Simulation summary

compound, space group, case, method, remark, result
CHNH(ads) → HCN(ads) + H(ads) on Si-terminated TaSi₂(10-12), -, -, optB88-vdW//rev-vdW-DF2, the same calculation in rev-vdW-DF2 missed its lab check; the surface itself rearranges, activation energy from the adsorbed reactant 1.06 eV
gas-phase reaction Rh(acac)3 + HF → RhF(acac)2 + Hacac, -, acac: acetylacetonato, PBE0-D3(BJ), not checked against measurements; the saddle lies below the separated products; the barrier from the reactants' complex may be much higher, "enthalpy of activation at 298 K (one step, relative to separated reactants) 96.7 kJ/mol; single-step activation entropy from isolated reactants at T = 298 K, p = 1 bar -127 J/(mol K)"
gas-phase protolysis Mo(CH2CHCH2)Cp(CO)2 + HI → Mo(CH2CHCH2)I(CO)2 + CpH, -, -, ωB97X-D3(BJ), -, r_Mo–I (new bond in product 1) 2.60 angstrom; Mayer bond order of the new Mo-I bond in the first product 1.07; Hirshfeld partial charge on the Mo atom of the first product 0.42 e; interatomic distance R(H-C) of the newly created bond in the second product 1.11 angstrom; second-product Mayer bond order for the newly created H–C bond 0.92
SiFI2 adsorbed on Ni/Si-terminated NiSi(111), -, -, RPBE//rev-vdW-DF2, the same calculation in rev-vdW-DF2 missed its lab check, "formation energy relative to HF(g), SiH₄(g), HI(g) and H₂(g) -2.76 eV"
amorphous gallium zinc oxide with an atomic Ga:Zn ratio of 2:1, -, "O atom (bonded to 2 Ga and 1 Zn; 2.74 Å from the defect) at an O vacancy holding one H (charge +1; as H on metal; the missing O was bonded to 2 Ga and 1 Zn; nearest metals Ga at 1.8 Å, Zn at 2.0 Å, Ga at 2.5 Å, Zn at 3.1 Å and Ga at 3.3 Å)", LAK on r2SCAN geometries, such values missed their lab check; a learned potential made the glass, ¹⁷O quadrupole coupling C_Q (eQV_zz/h) 4.59 MHz
gas-phase oxidative addition of H₂ to Pt(CH₂CHCH₂)₂ to form PtH₂(CH₂CHCH₂)₂, -, -, ωB97X-D3(BJ), -, ΔS of reaction at 1 bar and 298 K -118.5 J/(mol K); change in zero-point energy on reaction 21.2 kJ/mol
CH₃C adlayer on the Si-terminated HfSi(210) surface (b < c < a), -, cell cross-section 1.07 nm^2, r2SCAN+rVV10//rev-vdW-DF2, not checked against measurements, "E_f per adsorbate at 8.4 nm⁻² (average, referenced to CH₄(g) and H₂(g)) 2.28 eV; E_f per adsorbate at 9.4 nm⁻² (average, referenced to CH₄(g) and H₂(g)) 2.47 eV; E_f per adsorbate at 10.3 nm⁻² (average, referenced to CH₄(g) and H₂(g)) 2.66 eV; E_f per adsorbate at 11.2 nm⁻² (average, referenced to CH₄(g) and H₂(g)) 2.82 eV"
rock salt magnesium oxide, -, "chlorine hopping between interstitial positions, path: the lowest for long-range travel, charge +1", DFT-PBEsol, not checked against measurements, "migration energy barrier 1.68 eV; migration volume ΔVm = ∂Em/∂P -0.7 Å³; biaxial strain sensitivity of the activation energy for migration, (001) plane, tension positive, signed minimum over orientations -140 meV/%; rate of change of the diffusion barrier with equibiaxial tensile strain in the (001) plane, highest value over orientations 85 meV/%; lowest (signed) strain coefficient of the migration energy among orientations, under uniaxial tension along [110] -129 meV/%; maximum strain derivative of the migration barrier over orientations, uniaxial stress along [110] (tensile strain positive) 40 meV/%"
alpha-quartz GeO2, P3121, interstitial H, DD-RSH-CAM, not checked against measurements, upper limit of the stable charge-state range 1 e; minimum stable charge state -1 e
cubic AlIr, Pm-3m, F at a vacancy trap on the Al sublattice, PBEsol on rescaled r2SCAN geometries, "not checked against measurements; the real crystal is probably full of vacancies, unlike this ideal one", log10 of the vacancy-to-host-atom ratio at which half of the fluorine is trapped at 100 °C -28.2; log10 of the vacancy-to-host-atom ratio at which half of the fluorine is trapped at 400 °C -15.6; log10 of the vacancy-to-host-atom ratio at which half of the fluorine is trapped at 800 °C -9.8
corundum (alumina), -, "hydrogen in an interstitial position adjacent to a nitrogen atom occupying an oxygen lattice site, most favourable atomic arrangement for each defect charge", DFT-HSE06, not checked against measurements, "relaxation volume of the defect with charge 0 3.5 Å³; slope of the defect formation energy versus biaxial strain in the (001) plane (tensile positive) for charge state 0 -67 meV/%; strain sensitivity of the defect formation energy under [100] uniaxial tensile stress, signed minimum over orientations (q = 0) -35 meV/%; strain derivative of the defect formation energy for uniaxial stress along [100] (tensile strain positive), charge state 0, maximum over defect orientations -16 meV/%"
substitutional In atom in the top layer of Cu(111), -, -, rev-vdW-DF2, this method missed its lab check on pure metals, "substitution energy of In for Cu (In referenced to gas-phase InH₃ minus 3/2 H₂, Cu to solid Cu) -2.82 eV; E_segr from a like site at 4.1 Å depth to this site (negative if exothermic) -1.16 eV"
pristine TiN(100), -, "Mo atom (in Cl4Mo; bonded to 4 Cl, and to N of the surface) of the adsorbed product of the step MoCl5 → MoCl4* + Cl*, surface coverage 0.86 nm⁻²", r2SCAN on r2SCAN+rVV10 geometries, the product may have lower forms, "atoms-in-molecules (AIM) charge on Mo in the ground state 1.36 e; Bader charge on Mo in the core-hole state, including the charge of the hole 0.96 e; spin magnetic moment localised on the molybdenum site in the ground state (GS) 1.12 Bohr magnetons; μ_spin(Mo) with the core hole 0.02 Bohr magnetons; adsorbate Bader electron gain in the core-hole state (overstates charge transfer) 1.26"
"free-standing Hf₀.₅Zr₀.₅O₂ slab (parent phase: polar orthorhombic Pca21, orientation: (110), cation layers: 8)", -, "polar c axis, alternating Hf/Zr planes, 1 × (O → NH) per 37 Å² surface cell on each side", HSE06 on r2SCAN+rVV10 geometries, not checked against measurements, "surface energy per unit area (mean of both faces, relative to the crystal and free NH3 and H2O at 0 K) 2.07 J m-2; total energy referenced to the monoclinic (P21/c) bulk crystal and isolated NH₃ and H₂O at T = 0 K 660.8 meV per cation; E(parent bulk) − E(monoclinic P21/c bulk) 67.1 meV per cation; energy per O-to-NH exchange on the clean film by reaction with NH₃ and loss of H₂O (products minus reactants) 1.098 eV"
low-density a-InGaZnO₄ (ρ = 4.75 g/cm³), -, "Zn atom (bonded to 4 O; 2.85 Å from the defect) at an O vacancy (charge +2; the missing O was bonded to 2 In and 1 Ga; nearest metals In at 2.2 Å, Ga at 2.3 Å, Zn at 2.8 Å and In at 3.3 Å)", LAK on r2SCAN geometries, such values missed their lab check; a learned potential made the glass; includes a lasting rearrangement of the glass, ⁶⁷Zn C_Q 31.0 MHz
gaseous WClBr, -, name: bromochlorotungsten, ωB97M-V//ωB97X-D3(BJ), "the singlet is spin-contaminated, so the true gap may differ much; a ground state's spin is unsure", singlet energy relative to the quintet (without ZPE) 0.45 eV